DFT results

Task: estimate the r2SCAN+rVV10 result for the reaction WF6 → WF5* + F* on W (110), bare (supercell area of 1.13 nm²) (remark: this method missed its lab check on barriers).
Answer: transition-state energy (relative to the separated reactants) -2.10 eV

Task: estimate the HSE06-D3(BJ)//r2SCAN+rVV10 result for the reaction [C2H4S2]H* + Hf(NMe2)4 → [C2H4S2]Hf(NMe2)3* + HNMe2 (Hf(NMe2)4 = tetrakis(dimethylamido)hafnium) at a full inhibitor layer of 1,2-ethanedithiol (bound by ethanedithiol + OH* → C2H5S2* + H2O; 3.3 per nm²) on amorphous HfO2 with 6.7 OH per nm² (1.19 nm² cell) (remark: not checked against measurements; one patch of a glass that a learned potential made).
Answer: transition-state energy (relative to the separated reactants) -0.59 eV, activation barrier (from the adsorbed state) 0.32 eV, reaction energy (from the separated reactants to the adsorbed products) -1.78 eV and reaction energy (from the separated reactants to the separated products) -1.03 eV

Q: What does rev-vdW-DF2//r2SCAN+rVV10 give for the reaction Ru(dmpd)2 → C14H21Ru* + H* (by C-H scission; Ru(dmpd)2 = bis(2,4-dimethylpentadienyl)ruthenium) at a full inhibitor layer of aniline (bound by aniline → C6H6N* + ½ H2; 5.4 per nm²), less one molecule per cell, on Cu (111), bare (supercell area of 1.48 nm²) (remark: not checked against measurements)?
A: The transition-state energy (relative to the separated reactants) is 2.98 eV, the activation barrier (from the adsorbed state) is 3.50 eV and the shift of the transition-state energy by the inhibitor (inhibited less uninhibited surface, each at its best site) is 2.56 eV.

Q: What does rev-vdW-DF2//r2SCAN+rVV10 give for the reaction O-H* + AlH3(NMe3) → O-AlH2(NMe3)* + H2 (AlH3(NMe3) = trihydrido(trimethylamine)aluminium) at a full inhibitor layer of (dimethylamino)trimethylsilane (bound by SiMe3(NMe2) + H* → SiC3H9* + C2H7N; 2.8 per nm²) on a-SiO2 (4.1 OH/nm²) (supercell area of 1.45 nm²) (remark: not checked against measurements; one patch of a glass that a learned potential made; the slab has a lower form)?
A: The transition-state energy (relative to the separated reactants) is 0.81 eV, the activation barrier (from the adsorbed state) is 1.21 eV, the shift of the transition-state energy by the inhibitor (inhibited less uninhibited surface, each at its best site) is 1.51 eV, the reaction energy (from the separated reactants to the adsorbed products) is -0.66 eV and the reaction energy (from the separated reactants to the separated products) is -0.57 eV.

Q: What does optB88-vdW//r2SCAN+rVV10 give for the reaction Ru(acac)3 → Ru(acac)2* + acac* (Ru(acac)3 = tris(acetylacetonato)ruthenium) at a full inhibitor layer of aniline (bound by aniline → C6H6N* + ½ H2; 1.9 per nm²), less one molecule per cell, on Ru (0001), bare (supercell area of 1.57 nm²) (remark: not checked against measurements)?
A: The transition-state energy (relative to the separated reactants) is -1.91 eV, the activation barrier (from the adsorbed state) is 0.81 eV and the shift of the transition-state energy by the inhibitor (inhibited less uninhibited surface, each at its best site) is 1.00 eV.

Task: estimate the r2SCAN+rVV10 result for the reaction Mo(CO)6 → Mo(CO)5* + CO* at a full inhibitor layer of butylamine (bound by BuNH2 → C4H10N* + ½ H2; 5.6 per nm²) on bare TiN(100) (1.78 nm² cell) (remark: not checked against measurements; from a constrained structure, not a true saddle).
Answer: transition-state energy (relative to the separated reactants) 3.56 eV and shift of the transition-state energy by the inhibitor (inhibited less uninhibited surface, each at its best site) 4.64 eV